Calculated properties

With HSE06 on r²SCAN geometries, we obtain for a Ga atom (neighbours O at 1.80, 1.85 and 1.90 Å; H at 1.66 Å; nearest metal Ga at 3.07 Å; 1.66 Å from the defect) at an O vacancy holding one H (charge +1; as H on metal; the missing O was bonded to 1 In and 2 Ga; nearest metals Ga at 1.7 Å, In at 2.2 Å, Ga at 2.4 Å, In at 3.2 Å and Ga at 3.6 Å) in a-In-Ga-O (cation ratio In:Ga = 1:2) (remark: such values missed their lab check; a learned potential made the glass) a NQCC C_Q for Ga-71 of -19.4 MHz and an electric field gradient asymmetry parameter of 0.71.
Calculations on Co in an interstitial position (Coᵢ) in zincblende boron monophosphide (q = +1, S = 2/2, without phonon–carrier scattering, n_def = 1×10²⁰ cm⁻³) with PBEsol (partly with r²SCAN force constants) + T-matrix and Boltzmann transport (remark: the same calculation in r2SCAN missed its lab check on dopants that give free carriers; leaves out scattering by the defect's spin or reorientation; from a small supercell, whose images affect the defect strongly) yield a κ_L (300 K, boundary MFP 20 nm) of 26.8 W m⁻¹ K⁻¹, a κ_L (300 K, boundary MFP 100 nm) of 59.7 W m⁻¹ K⁻¹ and a κ_L (300 K, boundary MFP 1000 nm) of 102 W m⁻¹ K⁻¹.
Calculations on an N vacancy near the interface of SiO2 on Si3N4 (model 2) (d = 0.4 Å from interface 2 into a-SiO₂, local coordination 3 × Si) with HISS (remark: one site in one model; includes a wider rearrangement of the stack; the defect moves or rebonds away from this site; the same calculation in HSE06 missed its lab check) yield an effective U for charge state 0 of -0.80 eV.
Calculations on lattice diffusion of Y in Rh with r2SCAN (remark: this method missed its lab check) yield an energy of substitutional Y relative to the lowest-energy Y configuration there of 0.00 eV and an excess energy of the Y_Rh–V_Rh defect complex over the most favorable Y state there of 1.33 eV.
With r²SCAN on HSE06 geometries, we obtain for Ta on Al's site in wurtzite AlN (P63mc) (charge 0, spin 1, about C3v symmetry, nucleus: Al with 4 N at 1.87 to 1.91 Å, 3.31 Å from the atom with the most spin, mean of 3 alike) (remark: the sign means little, as η is near 1) a ²⁷Al quadrupolar coupling constant of 2.60 MHz.
Calculations on the recoil ejection of Hf from the surface of rearranged form of bare monoclinic HfO2(001), then modified (O replaced by S: 0.9 per nm²) (kick along the outward normal to the Hf atom, which has 5 Hf-O and 1 Hf-S bonds to the surface and lies 0.88 Å below the highest atom, 1.06 nm² cell at 0 K) with r²SCAN molecular dynamics (remark: not checked against measurements; may be off, as the trajectory didn't conserve energy well; from the kinematics of one elastic head-on hit from behind, so not a sputtering threshold) yield an incident He ion energy E_i at which T_max reaches the recoil threshold of 173 eV, an incident Ne ion energy E_i at which T_max reaches the recoil threshold of 40.6 eV, an incident Ar ion energy E_i at which T_max reaches the recoil threshold of 24.8 eV, an incident Kr ion energy E_i at which T_max reaches the recoil threshold of 17.0 eV, an incident Xe ion energy E_i at which T_max reaches the recoil threshold of 15.2 eV and a knock-on threshold (incident electron energy) of 711 keV.
Calculations on an ordered monolayer of the carboxylic acid C7HF5O2 (R-COOH → RCOO* + ½ H2, R = pentafluorophenyl) on bare Cu(100) (3.94 molecules per nm², 2 per cell) with r²SCAN+rVV10 on rev-vdW-DF2 geometries (remark: not checked against measurements) yield a per-molecule reaction energy ΔE_r (from the uncoated surface and gaseous reactant, ΔE_r < 0 favorable) of -1.74 eV and a substrate work function before coating of 4.66 eV.
With HSE06, we obtain for a W–Y defect pair (W_Hf–Y_Hf) in hafnium zirconate (Pc) (atomically ordered alloy, global-minimum geometry for each charge state q) (remark: the supercell may bias an open shell's anisotropy; not checked against measurements) a thermodynamic transition level ε(+1/0) relative to the valence band maximum at a hydrostatic volumetric strain of -1.5% of 3.272 eV, a thermodynamic transition level ε(+1/0) relative to the valence band maximum at a hydrostatic volumetric strain of +1.5% of 3.281 eV, a Fermi level above E_V at which the stable charge state changes between +1 and 0, with -2% biaxial strain in the (001) plane of 3.242 eV, an ε(+1/0) − E_VBM under [100] uniaxial stress at -1% strain of 3.226 eV and an ε(+1/0) − E_VBM under [100] uniaxial stress at +1% strain of 3.314 eV.
With r²SCAN+rVV10, we obtain for the band of the antisymmetric C-H stretch of CH3 bonded to Ga (2 modes per cell) at the reacting site after the step AlMe2* → AlMe* + Me* (earlier: AlMe3 monomer dissociates at its bond to Me) on bare amorphous InGaZnO4 (1.2 nm² cell) (remark: such values missed their lab check in r2SCAN+rVV10; one small patch, and a learned potential made the glass; the product may have lower forms) an intensity-weighted centroid of the harmonic frequencies of 3123 1/cm, an anharmonic frequency (Morse estimate) of 2995 1/cm and a harmonic vibrational frequency upon H-to-D isotopic substitution of 2311 1/cm.
With rev-vdW-DF2 on r²SCAN+rVV10 geometries, we obtain for the reaction S-S + CH3OH → S-OCH3 + H-S of one molecule with one S-S bond in amorphous phase of GeS₂ (one bond, 2.06 Å, low-TS site, attacked S: 1 S, 1 Ge, leaving S: 1 S, 1 Ge, at 93° to the bond) (remark: the same calculation in r2SCAN+rVV10 missed its lab check on reaction energies; a learned potential made the glass) an energy of reaction from the separated gas molecule and glass, negative when energetically favored of 0.73 eV.
Calculations on a Zn atom (bonded to 5 O; to 4 O without the defect; 3.94 Å from the defect) at an O vacancy (charge +2; the missing O was bonded to 1 Ga and 2 Zn; nearest metals Zn at 2.4 Å, Ga at 2.4 Å, Zn at 3.0 Å, Zn at 3.2 Å and Zn at 3.5 Å) in amorphous Ga-Zn oxide (Ga:Zn = 1:2) with r2SCAN (remark: such values missed their lab check; a learned potential made the glass) yield an electric quadrupole interaction constant C_Q(⁶⁷Zn) of 25.2 MHz and an electric field gradient asymmetry parameter of 0.67.
Calculations on Mg-for-Ru substitution at the coincidence-site-lattice interface of RuAl(110) with O-terminated α-quartz SiO₂(0001) (Ru replaced by a solute atom 1.9 Å from the interface, coverage one solute per 1.26 nm², 10 and 6 surface cells matched, relative rotation 0°, SiO₂ strained 1.1% and -1%) with r2SCAN (remark: not checked against measurements; an idealized interface, with no sites tried inside the SiO2; the partner has distorted; may not be fully relaxed; the host has moments that may be an artifact; the interface was relaxed in a higher electronic state) yield a segregation energy from substitutional solution in the RuAl bulk (negative when the solute is bound) of -1.54 eV.
With r²SCAN+rVV10, we obtain for a C atom (in C6H14NSi; bonded to 3 H and C; one of 4 alike) of reacted SiH3(NiPr2) (split into C6H14NSi (on Pt) and 3 × H (on Pt)) on bare Pt(111) (coverage 0.94 per nm²) (remark: other products may be lower) a shortest C–H bond length of 1.09 angstrom, a length of the longest carbon–hydrogen bond of 1.10 angstrom, a C-C bond distance of 1.53 angstrom and a z coordinate relative to the highest non-hydrogen atom of the slab without adsorbate of 4.0 angstrom.
Calculations on SiH₃Cl/IrSi(011) (b < a < c setting, Si-terminated) with 8.9 Cl/nm² preadsorbed (surface cell area 1.57 nm²) with rev-vdW-DF2 yield a length of the longest Si-H bond within the adsorbed species of 1.49 angstrom and an intramolecular Si–Cl bond length of the adsorbed species of 2.08 angstrom.
Calculations on a Cl atom (bonded to Mo) of intact adsorbed MoO2Cl2 on bare Si(100) slab with p(2×2) dimer buckling (areal coverage of 0.85 per square nanometer) with PBEsol ΔSCF on r²SCAN+rVV10 geometries (remark: its lab check passed, but had no case like this; at best metastable, as a reacted form is lower; less sure, as electrons probably drifted into a level that the hole pulls down) yield a Cl 2p3/2 core ionization energy (relative to the vacuum level of the surface with no adsorbate, calibrated using one experimental peak) of 203.90 eV.
Calculations on a surface Mo atom (bonded to 10 Mo, and to O, W and Cl of the adsorbate; level with the adsorbate-free surface's top heavy atom; one of 2 alike) beside intact adsorbed WOCl4 on clean Mo(110) surface (areal coverage of 0.89 per square nanometer) with r²SCAN ΔSCF on r²SCAN+rVV10 geometries (remark: its lab check passed, but had no case like this; partly dissociated, with a bond stretched by over 18%; at best metastable, as a reacted form is lower) yield a Mo 3d5/2 core-level binding energy (CLBE, Fermi-level reference, aligned to one measured peak) of 227.85 eV, a Mo 3d5/2 binding energy shift relative to the substrate peak of -0.04 eV, a Mo 3d5/2 BE shift from the substrate line (initial-state part only) of -0.05 eV and a relaxation contribution to the Mo 3d5/2 chemical shift with respect to the substrate peak of 0.01 eV.